Computed values

| Crystal | Space group | System | Theory | Remark | Result | experiment |
|---|---|---|---|---|---|---|
| RuCoSi₄ | R-3m, rhombohedral | under an applied pressure of 3 GPa | r²SCAN | - | DOS within ~0.2 eV of E_F 0.280 states/eV per atom | - |
| Ba₂RuNbO₆ | P4/mmm, tetragonal | - | MACE-MPA-0 (machine-learned potential) | without LO-TO splitting | highest optical phonon frequency at Γ 568 1/cm | - |
| ThAu₂ | P6/mmm, hexagonal | - | PBEsol | - | DOS within ~0.2 eV of E_F 0.581 states/eV per atom; average Fermi velocity 5.090 10⁵ m/s | - |
| 4H-Ag | - | initial space group P63/mmc | EAM (force field) | - | Debye temperature (elastic) 219.8 K | Ag (Fm-3m): Debye temperature = 226 K |
| VSn₂S₆ | P-3m1, trigonal | [0001] axis strained uniaxially by +3% | rev-vdW-DF2 | - | total magnetic moment per atom 0.1 μ_B/atom | - |
| WO3 | Cmcm | +2.4% biaxial strain in the (010) plane, other dimensions held | vdW-DF-cx | - | total energy per atom referenced to zero strain 21.59 meV atom⁻¹; ⟨σ_∥⟩ (tension positive) 9.635 GPa | - |
| SrCaAsI | Pmm2, orthorhombic | (001) biaxial strain, ε = +0.5% | PBEsol | - | average electron effective mass 0.27 m_0 | - |
| MnS | R-3m, rhombohedral | (0001) biaxial strain, ε = -1.2% | PBEsol | doubtful: the gap is so narrow that the bands may be inverted | hole effective mass m_h* harmonically averaged over directions 0.208 m_0 | - |
| Dy₂Fe₁₅Co₂C | C2/m, monoclinic | - | PBE | - | ΔE_f 0.0 eV per atom | - |
| Ni3Cu4 | I4/mmm | at 4 GPa | PBEsol | - | total magnetic moment per atom 0.1 μ_B/atom | - |
| BaPbTi₂O₆ | P4/mmm, tetragonal | - | PBEsol | - | cell volume per atom 12 Å3/atom | - |
| ordered InP₀.₅As₀.₅ | P-4m2, tetragonal | - | LDA | - | cell volume per atom 26 Å3/atom | - |
| SrHf₅ | P2/m, monoclinic | [010] axis strained uniaxially by +0.75% | r²SCAN | - | longest Sr bond length in the first coordination shell 3.625 Å; strain averaged over the two transverse directions -0.153 % | - |
| Nb₆WC₂P₅ | P3m1, trigonal | - | PET-OMAD-S (machine-learned potential) | - | lowest ω_opt(Γ) (< 0 if imaginary) 61.77 1/cm | - |
| olivine-type CaCoSiO₄ | - | - | PBE+U | - | lattice constant a 11.23 Å; cell length b 6.439 Å; cell parameter along the c axis 4.872 Å | - |
| Pt₃CoNi₈ | Pmmm, orthorhombic | - | PBEsol | - | density ρ 13.21 g/cc; mean nearest-neighbour distance 2.538 Å; lattice constant a 3.598 Å; cell length b 3.599 Å; cell parameter along the c axis 10.81 Å; average of the 12 shortest interatomic distances from the Pt site 2.546 Å | - |
| EuCo₂C₂ | I4/mcm, tetragonal | - | PBE+U | - | cell volume per atom 16 Å3/atom | - |
| PbSi3C4 | P3m1 | -0.75% uniaxial strain along [11-20] | MACE-MPA-0 (machine-learned potential) | without LO-TO splitting | highest optical phonon frequency at Γ 785 1/cm | - |
| LiOH | P4/nmm, tetragonal | - | LDA | - | average electron effective mass 0.68 m_0 | - |
| TiSn₂S₆ | - | isolated sheet, biaxially strained in plane by -0.75% | PBEsol | - | E_vac − E_CBM 5.8 eV | - |
| Sr₂ZnOsO₆ | Fm-3m, cubic | - | MACE-MPA-0 (machine-learned potential) | - | cell volume per atom 13 Å3/atom | - |
| AsTe | Fm-3m, cubic | (111) biaxial strain, ε = -0.5% | PBE | - | cell volume per atom 26 Å3/atom | - |
| Ta₂Nb₅VN₈ | P3m1, trigonal | - | PET-MAD-S 1.6 (machine-learned potential) | - | bulk modulus K 226 GPa | - |
| Cs2MoNaF6 | Fm-3m | - | r²SCAN | - | G_H 21.77 GPa; isotropic Young's modulus in the Voigt–Reuss–Hill (VRH) scheme 55.66 GPa; elastic modulus C11 68.62 GPa; elastic modulus C12 28.56 GPa; elastic modulus C44 23.01 GPa; maximum local spin moment 1.720 μ_B | - |